Calculated properties

At the SevenNet-l3i5 (machine-learned potential) level, Ca₆Bi₃IBr₂ (C2/m) (remark: without LO-TO splitting) shows a top zone-centre optical mode of 187 cm^-1.